{"compound": "ZrNbO₄", "space_group": "P2₁/c", "method": "DFT (r2SCAN)", "remark": "has imaginary modes; may be too low, without LO-TO splitting", "highest phonon frequency [cm-1]": 718}
{"compound": "AgScTe2", "space_group": "P-421m", "method": "r2SCAN+rVV10", "highest phonon frequency [cm-1]": 235, "highest longitudinal phonon frequency at gamma [cm-1]": 235, "mean phonon frequency [cm-1]": 114, "Debye temperature of the mean phonon frequency [K]": 219, "widest phonon gap [cm-1]": 14, "zero point energy [meV/atom]": 21.2}
{"compound": "CaVF₅", "space_group": "C2/c", "method": "r2SCAN+U", "highest phonon frequency [cm-1]": 697, "highest longitudinal phonon frequency at gamma [cm-1]": 697, "mean phonon frequency [cm-1]": 282, "Debye temperature of the mean phonon frequency [K]": 542, "widest phonon gap [cm-1]": 0, "zero point energy [meV/atom]": 52.5}
{"compound": "AlOCl", "space_group": "Pmmn", "method": "r2SCAN+rVV10", "highest phonon frequency [cm-1]": 822, "mean phonon frequency [cm-1]": 376, "Debye temperature of the mean phonon frequency [K]": 721, "widest phonon gap [cm-1]": 0, "zero point energy [meV/atom]": 69.9, "isochoric specific heat at 298 K [J/(g K)]": 0.716}
{"compound": "rhodonite (MnSiO3)", "space_group": "P-1", "method": "r2SCAN+U", "highest phonon frequency [cm-1]": 1149, "highest longitudinal phonon frequency at gamma [cm-1]": 1149, "mean phonon frequency [cm-1]": 452, "Debye temperature of the mean phonon frequency [K]": 866, "widest phonon gap [cm-1]": 111, "zero point energy [meV/atom]": 84.0}
{"compound": "PdSe2", "space_group": "C2/c", "method": "DFT (r2SCAN)", "remark": "may be too low, without LO-TO splitting", "highest phonon frequency [cm-1]": 249}
{"compound": "KTlO", "space_group": "C2/m", "method": "r2SCAN+rVV10", "highest phonon frequency [cm-1]": 455, "highest longitudinal phonon frequency at gamma [cm-1]": 455, "mean phonon frequency [cm-1]": 168, "Debye temperature of the mean phonon frequency [K]": 321, "widest phonon gap [cm-1]": 64, "zero point energy [meV/atom]": 31.2}
{"compound": "CaY₂O₄", "space_group": "Cmcm", "method": "DFT (r2SCAN)", "highest phonon frequency [cm-1]": 615, "highest longitudinal phonon frequency at gamma [cm-1]": 615, "mean phonon frequency [cm-1]": 300, "Debye temperature of the mean phonon frequency [K]": 575, "widest phonon gap [cm-1]": 0, "zero point energy [meV/atom]": 55.8}
{"compound": "MnInGaF₆", "space_group": "P312", "method": "r2SCAN+U", "highest phonon frequency [cm-1]": 515, "mean phonon frequency [cm-1]": 241, "Debye temperature of the mean phonon frequency [K]": 462, "widest phonon gap [cm-1]": 20, "zero point energy [meV/atom]": 44.8, "isochoric specific heat at 298 K [J/(g K)]": 0.551}
{"compound": "CdZnSn₂Sb₄", "space_group": "I-4", "method": "r2SCAN+rVV10", "remark": "may be too low, without LO-TO splitting", "highest phonon frequency [cm-1]": 194}
{"compound": "C8H22Al2F2N2O8P2", "space_group": "P-1", "method": "r2SCAN+rVV10", "highest phonon frequency [cm-1]": 3148, "mean phonon frequency [cm-1]": 1135, "Debye temperature of the mean phonon frequency [K]": 2177, "widest phonon gap [cm-1]": 1355, "zero point energy [meV/atom]": 211.1, "isochoric specific heat at 298 K [J/(g K)]": 1.05}
{"compound": "pyrostilpnite (Ag₃SbS₃)", "method": "DFT (r2SCAN)", "highest phonon frequency [cm-1]": 346, "highest longitudinal phonon frequency at gamma [cm-1]": 346, "mean phonon frequency [cm-1]": 146, "Debye temperature of the mean phonon frequency [K]": 280, "widest phonon gap [cm-1]": 39, "zero point energy [meV/atom]": 27.2}
{"compound": "KLi₂As", "space_group": "Pmmn", "method": "DFT (r2SCAN)", "highest phonon frequency [cm-1]": 469, "highest longitudinal phonon frequency at gamma [cm-1]": 455, "mean phonon frequency [cm-1]": 219, "Debye temperature of the mean phonon frequency [K]": 420, "widest phonon gap [cm-1]": 39, "zero point energy [meV/atom]": 40.8}
{"compound": "BaGeTeO6", "space_group": "P312", "method": "DFT (r2SCAN)", "highest phonon frequency [cm-1]": 734, "highest longitudinal phonon frequency at gamma [cm-1]": 734, "mean phonon frequency [cm-1]": 385, "Debye temperature of the mean phonon frequency [K]": 739, "widest phonon gap [cm-1]": 49, "zero point energy [meV/atom]": 71.7}
{"compound": "MoRu3", "space_group": "Pmm2", "method": "DFT (r2SCAN)", "highest phonon frequency [cm-1]": 267, "mean phonon frequency [cm-1]": 180, "Debye temperature of the mean phonon frequency [K]": 346, "widest phonon gap [cm-1]": 0, "zero point energy [meV/atom]": 33.5, "isochoric specific heat at 298 K [J/(g K)]": 0.234}
{"compound": "Rb₂AgBr₃", "space_group": "Pnma", "method": "r2SCAN+rVV10", "highest phonon frequency [cm-1]": 150, "highest longitudinal phonon frequency at gamma [cm-1]": 150, "mean phonon frequency [cm-1]": 80, "Debye temperature of the mean phonon frequency [K]": 154, "widest phonon gap [cm-1]": 0, "zero point energy [meV/atom]": 14.9}